DFT results

melt-quenched amorphous InGaZnO₄ (quench rate 3 K/ps), Zn atom (neighbours O at 1.93, 2.02, 2.04 and 2.25 Å; H at 1.82 Å; nearest metal In at 2.80 Å; 1.82 Å from the defect) at an O vacancy with one H 2.2 Å away (charge -1; as H on metal; the missing O was bonded to 1 In, 1 Ga and 2 Zn; the metals nearest to the vacant site are Ga at 1.7 Å, Zn at 1.8 Å, Zn at 2.3 Å, In at 2.4 Å and Zn at 2.9 Å) / r2SCAN (remark: such values missed their lab check; a learned potential made the glass; metals trap two of the electrons, and in HSE06 such forms are almost never as stable as charge +1) / quadrupole coupling C_Q of ⁶⁷Zn: -18.8 MHz / field-gradient asymmetry η: 0.18
dried amorphous SiO2, with strained, exposed Si and 1.4 free OH per nm², reaction O-H* + Si2Cl6 → O-Si(SiCl3)Cl2* + HCl (first ligand exchange; SiCl3 = trichlorosilyl), 1.45 nm² cell / RPBE//r2SCAN+rVV10 (remark: not checked against measurements; one patch of a glass that a learned potential made) / reaction energy (from the separated reactants to the separated products): 0.22 eV / reaction energy (from the separated reactants to the adsorbed products, before desorption): 0.95 eV
second intermediate in the aqueous cleavage of the Si-N bond of Si(NH2)2-NH in the ring Si(NH2)2NH(SiH2NH)3 (a cluster model of silicon nitride) by HF with H3O⁺, 3 further explicit waters, etchant at 1 mol/L, its parts already together, associative path; at this point: adduct / B3LYP-D4/C-PCM / Si-N distance (bond to the leaving group): 1.755 Å / Si-O distance (new bond): 1.656 Å / angle between the new bond and the bond to the leaving group: 116 degrees
clean TiN(100) surface, ordered monolayer of the phosphonic acid C7H9O3P (R-PO(OH)2 → RPO3H* + ½ H2, R = benzyl), 3.2 molecules per nm², 2 per cell / optB88-vdW on rev-vdW-DF2 geometries (remark: not checked against measurements) / reaction energy per molecule (from the uncoated surface and the gas, negative if favourable): -3.70 eV
the reaction RhH(PF3)4* → Rh(PF3)4* + H* on Rh(111) precovered with 5.7 CO per nm², 1.57 nm² cell / r2SCAN+rVV10//rev-vdW-DF2 (remark: the same calculation in rev-vdW-DF2 missed its lab check on clean surfaces' barriers; any barrier to entering the layer is left out; the slab's lower magnetic state isn't used) / energy of the transition state relative to the gas-phase reactant: -2.07 eV
hafnon (hafnium silicate), titanium replacing hafnium neighboring a vacant silicon site, charge -1, spin 1/2, about C2v symmetry, nucleus: Hf with 8 O at 2.12 to 2.18 Å, 2.14 Å from the atom with the most spin / DD-PBE0 on HSE06 geometries (remark: the isotropic part lacks core polarization) / isotropic ¹⁷⁷Hf hyperfine coupling a: -9.24 MHz / axial ¹⁷⁷Hf hyperfine coupling b (A∥ = a + 2b): 0.42 MHz
cubic aluminum arsenide, tantalum replacing aluminum, charge +2, no free-carrier scattering, 1e20 defects/cm³ / HSE06 (partly with r2SCAN force constants) + T-matrix and Boltzmann transport (remark: the same calculation in r2SCAN missed its lab check on dopants that give free carriers; the defect's scattering is probably a little low; from a small supercell, whose images affect the defect strongly) / reduction of the lattice thermal conductivity at 300 K: 75 % / added thermal resistivity at 300 K: 30 m K/kW
non-crystalline Na₂Si₂O₅, reaction Na-O + NH3 → Na-NH2 + H-O of one molecule with one Na-O bond, at one 2.33 Å bond picked as typical, with the attacked Na bonded to 5 O, and the leaving O to 1 Si and 3 Na at angles of 94°, 101° and 113° to the bond / r2SCAN+rVV10 (remark: barely checked against measurements; a learned potential made the glass; other bonds change too; probably about 0.2 eV too low, to judge by coupled cluster on molecules; the search is unsure in glasses with a metal; the attacked bond doesn't fully break) / transition-state energy (relative to the free gas and the empty glass): 1.79 eV / activation barrier (from the molecule's lowest state beside the bond): 2.14 eV
gas-phase dissociative ionization e⁻ + BCpMe2 → BMe2 + Cp⁺ + 2 e⁻ / ωB97M-V//ωB97X-D3(BJ) (remark: not checked against measurements) / thermochemical threshold energy at 0 K: 12.00 eV
amorphous Ga-Zn oxide (Ga:Zn = 1:2), O atom (bonded to 2 Ga and 2 Zn; 3.52 Å from the defect) at interstitial H (charge -1; as a hydroxyl; nearest metals Zn at 2.5 Å, Ga at 2.5 Å, Zn at 2.6 Å, Zn at 2.7 Å and Zn at 3.0 Å) / r2SCAN (remark: not checked against measurements; a learned potential made the glass; metals trap two of the electrons, and in HSE06 such forms are almost never as stable as charge +1; includes a lasting rearrangement of the glass; without the cell's charged background, about 0.2 eV higher per unit of positive charge; with the core hole its sign may differ) / initial-state O 1s binding-energy shift (relative to its element's mean in the defect-free film): 0.54 eV / initial-state O 1s binding-energy shift (relative to the same atom without the defect): 0.43 eV
α-quartz germania (space group #152), fluorine replacing oxygen neighboring silicon replacing germanium, charge +1, C1 symmetry, local vibrational mode: the 7th highest of 9, in a phonon gap / r2SCAN / share of the mode's kinetic energy (on a nearby O): 0.19 / share of the mode's kinetic energy (on a Ge 3.18 Å from the defect's F): 0.13 / share of the mode's kinetic energy (on an O 1.62 Å from the defect's Si, the highest in share of 3 such): 0.10 / share of the mode's kinetic energy (on a nearby Ge): 0.10 / share of the mode's kinetic energy (on an O 1.62 Å from the defect's Si, the 2nd highest in share of 3 such): 0.08 / share of the mode's kinetic energy (on the defect's Si): 0.08
AlP (F-43m) at a substitutional Mg doping level of 3.8×10²⁰ cm⁻³ (Al-site dopant fraction x = 1.56%), periodic array of neutral dopants, at the undoped r2SCAN lattice, no spin-orbit coupling / r2SCAN (remark: not checked against measurements) / Fermi level below the valence band edge: 0.071 eV / Fermi level below the conduction band edge: 1.963 eV
bare Ge(100) slab with p(2×2) dimer buckling, Co atom (bonded to 5 C and Co, and to Ge of the surface) of intact adsorbed dicobalt hexacarbonyl tert-butylacetylene, coverage 0.78 per nm² / PBEsol ΔSCF on r2SCAN+rVV10 geometries (remark: not checked against measurements; partly dissociated, with a bond stretched by over 18%; less sure for a transition metal in a compound) / core-level Co 2p3/2 binding-energy shift (relative to Co bonded to 5 C and Co in gaseous CCTBA): -1.90 eV
anatase TiO2 with 4 P for Ti and 1 Ti vacancy in 16 formula units, lowest arrangement found, stress-free, space group P1, the ideal anatase cell's axes a ≤ b / PBEsol on r2SCAN+rVV10 geometries (remark: not checked against measurements) / mean Born effective charge of O along a: -2.61 e / mean Born effective charge of O along b: -2.29 e / mean Born effective charge of O along c: -2.18 e
beta-silicon nitride, germanium replacing silicon neighboring phosphorus replacing silicon, net spin 1 μB at charge 0 and 0 μB at charge -1, in a metastable form at charge 0 / DD-r2SCAN (remark: one charge is never the lowest (negative U); it has rearranged away from the named sites) / transition level above valence band (0/-1): 3.47 eV / transition level below conduction band (0/-1): 3.48 eV
the gas-phase reaction MoH2Cp2 + Si(OCH3)(OSiH3)3 → MoH(CH3O)Cp2 + SiH(OSiH3)3, second reactant: a molecular model of a methoxy group; surface modeled: silica / transition-state theory with Eckart tunneling on ωB97M-V//ωB97X-D3(BJ) (remark: not checked against measurements) / log10 of the reaction probability per collision (100 °C, high-pressure limit): -33.5 / log10 of the reaction probability per collision (200 °C, high-pressure limit): -28.1 / log10 of the reaction probability per collision (300 °C, high-pressure limit): -24.6 / log10 of the reaction probability per collision (400 °C, high-pressure limit): -22.1
SiCl₄(ads) → SiCl₃(ads) + Cl(ads) on tetragonal MoSi₂(112) (Si termination, Si precoverage 16.9 nm⁻²), 1.24 nm² cell / r2SCAN+rVV10//rev-vdW-DF2 (remark: the same calculation in rev-vdW-DF2 missed its lab check on clean surfaces' barriers; the layer has a lower arrangement that the search missed; the surface itself rearranges; counts from the reactant's rearranged layer; DFT didn't follow the whole path) / energy of the transition state relative to the gas-phase reactant: -0.01 eV / energy of the transition state less that on the clean surface, both relative to the gas: -0.54 eV
AlH(N(CH₃)₂)2 adsorbed on the Al-terminated (101̄1) facet of Ni₂Al₃ / detailed balance with unit sticking on RPBE//rev-vdW-DF2 (remark: the same calculation in rev-vdW-DF2 missed its lab check on binding energies) / log10 of the desorption rate constant in s⁻¹ (200 °C): 1.1 / log10 of the desorption rate constant in s⁻¹ (300 °C): 4.4 / log10 of the desorption rate constant in s⁻¹ (400 °C): 6.6
amorphous Ga-Zn oxide (Ga:Zn = 1:1), O atom (bonded to 2 Ga and 1 Zn; 2.69 Å from the defect) at an O vacancy holding two H (charge 0; as two H on metals; the missing O was bonded to 2 Ga and 1 Zn; nearest metals Ga at 1.8 Å, Ga at 2.1 Å, Zn at 2.1 Å, Ga at 3.5 Å and Zn at 3.7 Å) / r2SCAN (remark: not checked against measurements; a learned potential made the glass; with the core hole its sign may differ) / initial-state O 1s binding-energy shift (relative to its element's mean in the defect-free film): 0.08 eV / initial-state O 1s binding-energy shift (relative to the same atom without the defect): -0.11 eV
α-aluminum oxide, carbon replacing aluminum neighboring a vacant aluminum site, charge +2, C1 but nearly C3 symmetry, local vibrational mode: the 2nd highest of 3 / PBEsol at r2SCAN's lattice (remark: its lab check passed, but had no case like this; the ground state's spin is unsure) / harmonic wavenumber: 1463 cm-1
O vacancy close to the interface of a HfO₂/SiO₂ gate stack on Si₀.₇₅Ge₀.₂₅(001) biaxially strained to match Si, 1.3 Å into the amorphous SiO2 from interface 1, the upper (001) face of Si0.75Ge0.25 against SiO2, at a site bonded to 2 Si, Fermi level at the VBM of Si0.75Ge0.25, against O2 molecules / r2SCAN (remark: one site in one model; not converged with the cell's size; not checked against measurements) / formation energy (charge +2): 7.34 eV / formation energy (charge +1): 7.25 eV
gas-phase protolysis Ru(Me-amd)2(CO)2 + CH3OH → Ru(Me-amd)(CH3O)(CO)2 + HMe-amd, HMe-amd: N,N'-dimethylacetamidine, Me-amd: N,N'-dimethylacetamidinate / ωB97X-D3(BJ) / Ru-N distance (reacting bond in the first reactant): 2.09 Å / Ru-N Mayer bond order (reacting bond in the first reactant): 1.02 / Hirshfeld charge on the Ru in the first reactant: 0.42 e / H-O distance (reacting bond in the second reactant): 0.96 Å / H-O Mayer bond order (reacting bond in the second reactant): 0.98
HCOOH* dissociation into HCOO* + H* on the Mo(321) surface at an acac coverage of 1.8 nm⁻², 1.67 nm² cell, acac: acetylacetonate / harmonic transition-state theory on rev-vdW-DF2 (remark: this method missed its lab check on clean surfaces' barriers; the layer has a lower arrangement that the search missed) / log10 of the forward rate constant in s⁻¹ (200 °C): 9.8 / log10 of the forward rate constant in s⁻¹ (300 °C): 10.3 / log10 of the forward rate constant in s⁻¹ (400 °C): 10.7 / log10 of the backward rate constant in s⁻¹ (300 °C, per site at unit coverages): -4.3
short-circuited Ir(110)/Hf₀.₅Zr₀.₅O₂(001)/Ir(110) capacitor with a monoclinic (P21/c) film, 8 cation planes thick, ordered alloy, clamped to the polar phase's lattice, twofold axis a along the polar phase's long axis, fcc Ir strained to fit the film, abrupt single-domain model / PBEsol on r2SCAN+rVV10 geometries (remark: the same calculation in HSE06 missed its lab check) / electron barrier (mean of both interfaces): 1.77 eV / hole barrier (mean of both interfaces): 2.05 eV
fluorinated m-HfO₂(001) with 7.6 bridging F/nm², Cl atom (bonded to Ti, and to Hf of the surface; one of 2 alike) of intact adsorbed TiCl4, coverage 0.95 per nm² / HSE06 ΔSCF on r2SCAN+rVV10 geometries (remark: not checked against measurements; one of several forms of this termination; the surface is metastable, as it has a lower form) / core-level Cl 2p3/2 binding-energy shift (relative to Cl bonded to Ti in gaseous TiCl4): -1.41 eV
bare cubic TaN(100), distorted, reaction Hf(NMe2)3* → Hf(NMe2)2* + NMe2* (further dissociation; following Hf(NMe2)4 → Hf(NMe2)3* + NMe2*; the grafted Hf is bonded to one N of the surface), 1.54 nm² cell / r2SCAN+rVV10 (remark: not checked against measurements; its electronic state is in doubt; the ideal slab's distortion is peculiar to this cell) / activation barrier: 1.40 eV / reverse barrier: 0.34 eV
beta-Ga2O3 (space group C2/m), Li on Ga's site next to Ti on Ga's site, charge +2, spin 3/2, on the Ga site with 4 O at a mean 1.84 Å and the Ga site with 6 O at a mean 2.00 Å, about Cs symmetry, nucleus: O with 1 Li at 1.93 Å and 2 Ga at 2.03 Å, with the most spin / HSE06 (remark: the ground state is unsure) / isotropic ¹⁷O hyperfine coupling a: -16.3 MHz / axial ¹⁷O hyperfine coupling b (A∥ = a + 2b): -44.8 MHz / quadrupole coupling eQVzz/h of ¹⁷O: -14.9 MHz / field-gradient asymmetry η: 0.17 / net spin on the atom (in its Voronoi cell): 0.932 electrons / net s spin on the atom (in its PAW sphere): 0.013 electrons
3.3 O atoms nm⁻² on initially bare Si₀.₅Ge₀.₅(100) with p(2×2) buckled dimers, reaction O(g) → O(surface), 1.23 nm² cell / r2SCAN+rVV10 (remark: this method missed its lab check on metals; a rebuilt layer, which a real surface needn't reach; one random arrangement of the alloy) / mean reaction energy (from zero up to this coverage): -6.83 eV
amorphous indium zinc oxide with an atomic In:Zn ratio of 1:5, O atom (bonded to 4 Zn; 2.77 Å from the defect) at interstitial H (charge -1; as H on metal; nearest metals Zn at 1.7 Å, In at 1.9 Å, In at 2.8 Å, Zn at 2.8 Å and Zn at 2.9 Å) / r2SCAN (remark: not checked against measurements; a learned potential made the glass; usually not the lowest form at this charge; without the cell's charged background, about 0.2 eV higher per unit of positive charge; with the core hole its sign may differ) / initial-state O 1s binding-energy shift (relative to its element's mean in the defect-free film): -0.29 eV / initial-state O 1s binding-energy shift (relative to the same atom without the defect): -0.18 eV
Zn on Hf's site near the interface of amorphous HfO2 on amorphous InGaZnO4, 5.5 Å into the amorphous HfO2 from interface 2, at a site bonded to 7 O / TASK (remark: one site in one model; a metastable level in HSE06; the same calculation in HSE06 missed its lab check) / transition level above valence band of amorphous InGaZnO4 (-1/-2): 0.61 eV
reaction HCOOH* → HCO* + OH* on Ru(0001) precovered with 1.9 (MeCp) per nm², 1.59 nm² cell / rev-vdW-DF2 (remark: this method missed its lab check on clean surfaces' barriers) / activation barrier from the adsorbed reactant: 0.30 eV
surface-fluorinated monoclinic HfO₂(1̄11) (F coverage: 18.3 atoms/nm²), reaction Hf* + NH3(g) → Hf(NH3)* at a top Hf atom (originally bonded to 6 F; already out on the surface, 6.3 Å from its lattice site), in a rebuilt form of the surface, 1.31 nm² cell / RPBE//r2SCAN+rVV10 (remark: not checked against measurements; the surface has many rebuilt forms, and lower ones may exist; the surface is metastable, as it has a lower form) / reaction energy of the ligand's uptake: -0.04 eV